First-principles data

| crystal | space group | case | functional | remark | result |
|---|---|---|---|---|---|
| Hg6SeTe5 | P2 | neutral Te vacancy (site 1 of 3), 24-atom cell, from the pure elements | hybrid DFT (HSE06) | doubtful: it includes the strain energy of another functional's geometry | defect formation energy 1.00 eV |
| CdZn4Se2Te3 | Cm, No. 8 | neutral selenium monovacancy (V_{Se}) (next to 1 Cd and 3 Zn), 30-atom simulation cell, with respect to the elemental phases | MACE-MPA-0 (machine-learned potential) | - | defect formation energy 3.03 eV |
| RuRh5Al6 | Immm, No. 71 | - | optB88-vdW | doubtful: it includes the strain energy of another functional's geometry | formation energy from the elements -1.02 eV/atom |
| Ti2PdSi2 | P4/mbm | neutral Si-on-Pd antisite, 30-atom cell | DFT (PBEsol) | - | D(E) averaged from about 0.4 eV below to about 0.4 eV above E_F 0.615 states/eV per atom |
| MnFe2Ni5 | C2/m, No. 12 | manganese-site rhenium (Re_{Mn}), 1 out of 4 | DFT (r2SCAN) | - | lattice constant a 7.890 Å; length of lattice vector b 3.581 Å; lattice parameter c 7.221 Å; average nearest-neighbor distance at the 12-coordinate dopant site 2.544 Å; relative change in mean atomic volume 0.118 % |
| CsCdInP2 | C2/m, No. 12 | phosphorus-site sulfur (S_{P}) (3-fold site), 1 out of 12 | PBEsol+D3(BJ) | - | calculated largest energy gap near the Fermi level 0.468 eV; calculated occupied-unoccupied gap 0.000 eV |
| V6PtNi | Pm-3, No. 200 | neutral platinum monovacancy (v_{Pt}), 32-atom simulation cell, with respect to the elemental phases | vdW-DF2 | doubtful: it includes the strain energy of another functional's geometry | defect formation energy 2.97 eV |
| Cr5Ge3C | P63/mcm | - | DFT (PBEsol) | - | D(E) averaged from about 0.4 eV below to about 0.4 eV above E_F 0.956 states/eV per atom; DOS spin polarization near E_F -0.19 %; largest local magnetic moment (spin contribution) 0.699 μB |
| Ti3S4Se2 | P3m1, No. 156 | selenium-site phosphorus (P_{Se}) (site 2 of 2), 1 out of 8 | HSE06+D3(BJ) | - | substitutional energy 1.87 eV |
| HfMoO4 | Cmmm, No. 65 | - | TM | - | D(E) averaged from about 0.4 eV below to about 0.4 eV above E_F 0.315 states/eV per atom; DOS spin polarization near E_F 98.86 %; largest local magnetic moment (spin contribution) 1.723 μB |
| ScAgZn2(110) | Fm-3m, No. 225 | 4.5 Å thick film | DFT (LDA) | - | work function 4.35 eV |
| TaVMo6 | P4/mmm, No. 123 | neutral antisite vanadium on the molybdenum sublattice (site 1 of 3), 32-atom simulation cell, with respect to the elemental phases | PET-MAD-S 1.6 (machine-learned potential) | - | defect formation energy -0.08 eV |
| SrCa3Ge2 | Pmc21, No. 26 | - | DFT (r2SCAN) | - | formation energy from the elements -0.72 eV/atom |
| A15 V3Sn | Pm-3n, No. 223 | vanadium-site molybdenum (Mo_{V}), 8.33% Mo doping | hybrid DFT (HSE06) | - | D(E) averaged from about 0.4 eV below to about 0.4 eV above E_F 0.748 states/eV per atom |
| La2Zr2GeO9 | C2/m | F substituting for O (site 7 of 7), 1 in 18 | DFT (r2SCAN) | - | substitutional energy 1.08 eV |
| CdHg4Se3Te2(100) | Imm2, No. 44 | 4.5 Å thick film | hybrid DFT (HSE06) | - | calculated energy gap 1.84 eV |